Simulation summary

r2SCAN+rVV10 run on CsSrBr3 [Pnma] finished: Bader volume averaged over Cs sites = 40.6 Å^3, Bader volume averaged over Sr sites = 19.1 Å^3, Bader volume averaged over Br sites = 45.4 Å^3
r2SCAN run on PdSc2Ge [Fm-3m] finished: Bader volume averaged over Sc sites = 11.3 Å^3, Bader volume averaged over Pd sites = 24.9 Å^3, Bader volume averaged over Ge sites = 25.7 Å^3
r2SCAN run on NiCo5 [Cm] finished: Bader volume averaged over Co sites = 10.6 Å^3, Bader volume averaged over Ni sites = 10.8 Å^3
r2SCAN+rVV10 run on Al5AgSe8 [P-42m] finished: Bader volume averaged over Ag sites = 23.2 Å^3, Bader volume averaged over Al sites = 6.4 Å^3, Bader volume averaged over Se sites = 35.9 Å^3
r2SCAN run on Fe2RhPt [Cmmm] finished: Bader volume averaged over Fe sites = 10.0 Å^3, Bader volume averaged over Rh sites = 16.1 Å^3, Bader volume averaged over Pt sites = 18.0 Å^3
r2SCAN run on Pd6RhTa2 [C2/m] finished: Bader volume averaged over Ta sites = 12.9 Å^3, Bader volume averaged over Rh sites = 15.5 Å^3, Bader volume averaged over Pd sites = 15.9 Å^3
r2SCAN run on Ag2PdSc8 [C2/m] finished: Bader volume averaged over Sc sites = 15.1 Å^3, Bader volume averaged over Pd sites = 41.5 Å^3, Bader volume averaged over Ag sites = 39.0 Å^3
r2SCAN run on GaFe2MnN [C2/m] finished: Bader volume averaged over Mn sites = 10.7 Å^3, Bader volume averaged over Fe sites = 11.1 Å^3, Bader volume averaged over Ga sites = 15.9 Å^3, Bader volume averaged over N sites = 8.8 Å^3
r2SCAN+rVV10 run on Ba2TlKI6 [R3] finished: Bader volume averaged over K sites = 23.0 Å^3, Bader volume averaged over Tl sites = 34.4 Å^3, Bader volume averaged over Ba sites = 30.1 Å^3, Bader volume averaged over I sites = 59.3 Å^3
r2SCAN+rVV10 run on CdBiRbSe3 [P2_1/m] finished: Bader volume averaged over Rb sites = 28.5 Å^3, Bader volume averaged over Bi sites = 24.1 Å^3, Bader volume averaged over Cd sites = 20.3 Å^3, Bader volume averaged over Se sites = 37.2 Å^3
r2SCAN run on GaPdNb2 [P4/mmm] finished: Bader volume averaged over Nb sites = 15.2 Å^3, Bader volume averaged over Pd sites = 18.8 Å^3, Bader volume averaged over Ga sites = 15.5 Å^3
r2SCAN+rVV10 run on CsRbAl2Br8 [R-3] finished: Bader volume averaged over Cs sites = 39.5 Å^3, Bader volume averaged over Rb sites = 30.6 Å^3, Bader volume averaged over Al sites = 5.3 Å^3, Bader volume averaged over Br sites = 43.7 Å^3
r2SCAN run on Sn2Co21B6 [Fm-3m] finished: Bader volume averaged over Co sites = 10.3 Å^3, Bader volume averaged over Sn sites = 14.8 Å^3, Bader volume averaged over B sites = 7.5 Å^3
r2SCAN+rVV10 run on C19H8AuCl10Tl [P-1] finished: Bader volume averaged over Tl sites = 30.3 Å^3, Bader volume averaged over Au sites = 26.0 Å^3, Bader volume averaged over C sites = 9.6 Å^3, Bader volume averaged over H sites = 6.8 Å^3, Bader volume averaged over Cl sites = 28.1 Å^3
r2SCAN run on TlFe13Pr6 [I4/mcm] finished: Bader volume averaged over Pr sites = 26.0 Å^3, Bader volume averaged over Fe sites = 15.2 Å^3, Bader volume averaged over Tl sites = 42.4 Å^3
r2SCAN+rVV10 run on AuRb5OBr2 [Cmcm] finished: Bader volume averaged over Rb sites = 29.1 Å^3, Bader volume averaged over Au sites = 49.3 Å^3, Bader volume averaged over O sites = 21.8 Å^3, Bader volume averaged over Br sites = 46.4 Å^3
r2SCAN+rVV10 run on SbAsTe3 [C2/m] finished: Bader volume averaged over Sb sites = 24.6 Å^3, Bader volume averaged over As sites = 23.8 Å^3, Bader volume averaged over Te sites = 36.3 Å^3
r2SCAN run on SnAg3Sr3 [C2/m] finished: Bader volume averaged over Sr sites = 23.0 Å^3, Bader volume averaged over Ag sites = 36.9 Å^3, Bader volume averaged over Sn sites = 39.5 Å^3
r2SCAN run on CrRhIr [I4mm] finished: Bader volume averaged over Cr sites = 9.8 Å^3, Bader volume averaged over Rh sites = 14.9 Å^3, Bader volume averaged over Ir sites = 16.3 Å^3
r2SCAN run on AlNi14V [P4/mmm] finished: Bader volume averaged over V sites = 9.1 Å^3, Bader volume averaged over Ni sites = 11.3 Å^3, Bader volume averaged over Al sites = 4.7 Å^3
r2SCAN+U run on V5La4Si4O22 [P-1] finished: Bader volume averaged over La sites = 17.7 Å^3, Bader volume averaged over V sites = 7.7 Å^3, Bader volume averaged over Si sites = 2.7 Å^3, Bader volume averaged over O sites = 13.5 Å^3
r2SCAN+U run on V4CrNiO12 [P1] finished: Bader volume averaged over Ni sites = 9.1 Å^3, Bader volume averaged over Cr sites = 7.8 Å^3, Bader volume averaged over V sites = 7.6 Å^3, Bader volume averaged over O sites = 15.3 Å^3
r2SCAN+rVV10 run on C13H8AgF3N2O3S2 [P-1] finished: Bader volume averaged over F sites = 15.1 Å^3
r2SCAN run on Cs3GdF6 [I4/m] finished: Bader volume averaged over Cs sites = 37.6 Å^3, Bader volume averaged over Gd sites = 14.6 Å^3, Bader volume averaged over F sites = 18.7 Å^3